Simulation summary

DFT (r2SCAN) predicts that L21 Ni2CuSb has a wavelength of the dip in reflectivity of 640 nm and a reflectance at the dip of 26 %.
hybrid DFT (HSE06) gives Gd3CBr5 (space group P-1, no. 2) a calculated min. direct gap of 1.08 eV.
DFT (r2SCAN) gives U2Mo (space group Fmmm, no. 69) a uranium 6d density of states at the Fermi energy per eV per uranium atom of 0.26, a uranium 5f density of states at the Fermi energy per eV per uranium atom of 1.70 and a molybdenum 4d density of states at the Fermi energy per eV per molybdenum atom of 0.49.
r2SCAN+rVV10 predicts that SrLaSeS (space group R3m, no. 160) has a number of electrons in occupied 5d states per La atom of 2.1, a number of electrons in occupied 4f states per La atom of 0.2, a normalized first moment of the occupied La 4f projected density of states about EF of -2.96 eV, a number of electrons in occupied 4p states per Se atom of 4.9, a normalized first moment of the occupied Se 4p projected density of states about EF of -4.14 eV and a number of electrons in occupied 3p states per S atom of 4.9.
DFT (r2SCAN) predicts that NdNiGa4 (space group Cmcm, no. 63) has a σ_abs/V for a small spherical nanoparticle in water at λ = 400–700 nm of 12 μm²/μm³ and a σ_abs/V for a small spherical nanoparticle in water at λ = 700–1350 nm of 4.1 μm²/μm³.
DFT (r2SCAN) predicts that Y3Mg2 (space group R-3c, no. 167) has a number of electrons in occupied 4d states per Y atom of 2.2 and a normalized first moment of the occupied Y 4d projected density of states about EF of -0.91 eV.
r2SCAN+rVV10 gives C7H8BrNO (space group P-1, no. 2) an E_above_hull of 240 meV atom⁻¹, a cohesion energy of 4.72 eV per atom and a ρ_calc of 1.83 g/cm³.
r2SCAN shifted to the HSE06 gap gives In5S5Cl (space group P21/m) a calculated blueshift of the absorption onset from the bandgap of 0.14 eV, an energy at which direct absorption first reaches 10 per micrometre of 3.02 eV, an α at 589 nm (direct transitions only) of 0.99 per μm and an ideal solar cell efficiency η (thickness L = 0.5 μm, direct absorption) of 16.7 %.
r2SCAN+rVV10 gives SrAgBiTe3 (space group P21/m) a C11 of 42.2 GPa, a C12 of 25.8 GPa, a C13 of 29.4 GPa, a C22 of 75.5 GPa, a C23 of 23.7 GPa and a C33 of 65.7 GPa.
DFT (r2SCAN) predicts that Y6IrZn5 (space group Cmmm, no. 65) has a ΔHf of -0.50 eV per atom.
r2SCAN + SOC gives Cs2Na2CeS4 (space group C2/m, no. 12) a bandgap (r2SCAN, SOC included) of 1.11 eV.
r2SCAN+U predicts that Li2MnO2 (space group P-3m1, no. 164) has an average Bader charge of Li of 0.87 e, an average Bader charge of Mn of 1.44 e and an average Bader charge of O of -1.59 e.
DFT (r2SCAN) gives LaAg6Al6 (space group Immm, no. 71) a closest Ag–Al contact distance of 2.69 angstrom, an Al–Al nearest-neighbor distance of 2.69 angstrom and a closest La–Ag contact distance of 3.15 angstrom.
r2SCAN+rVV10 predicts that Ag3AuTe2 (space group Ibam, no. 72) has a mean Bader basin volume V_Bader of Ag of 20.7 Å3, a mean Bader basin volume V_Bader of Au of 25.0 Å3 and a mean Bader basin volume V_Bader of Te of 30.0 Å3.
DFT (r2SCAN) gives VNi3Al2 (space group P4/mmm) a mean-field ordering temperature of 262 K, a paramagnetic Curie temperature θp of 262 K and a bandwidth of the spin-wave dispersion of 131 meV.
DFT (r2SCAN) gives Ti3Nb3Sn2 (space group Pmm2, no. 25) a ΔHf of -0.27 eV per atom.
r2SCAN+rVV10 gives SbNSe (space group P21/c, no. 14) a bulk modulus K of 8 GPa.
hybrid DFT (HSE06) gives Ba2AgAs (space group Fm-3m, no. 225) a calculated band gap Eg of 0.49 eV.
DFT (r2SCAN) gives CrFeB (space group P-62m, no. 189) a closest Fe–B contact distance of 2.05 angstrom and a closest Cr–B contact distance of 2.26 angstrom.
r2SCAN+U gives ThV2O6 (space group C2/m) a magnetization of 0.21 T.
r2SCAN+rVV10 predicts that La5GeBi4 (space group I4/m, no. 87) has a calculated band gap including spin-orbit coupling of 0.00 eV.
DFT (r2SCAN) gives ScFe4Zn8 (space group I4/mmm) a highest spin moment in any atom-centred sphere of 2.63 μB, a splitting between spin-up and spin-down bands averaged over the top 1 eV of filled states of 0.095 eV, an average spin splitting in the lowest 1 eV of unoccupied states of 0.092 eV, a largest transport spin polarization of 8 % and a min E(other magnetic orders) − min E(altermagnetic orders) of 12 meV per magnetic atom.
DFT (r2SCAN) gives CaYCuSeS2 (space group Cmcm, no. 63) a splitting of the top two valence bands of 0.00 eV.
DFT (r2SCAN) gives Mg6AgAu (space group P-6m2, no. 187) a (ρλ)_max (worst transport axis) of 11.9 ×10⁻¹⁶ Ω m².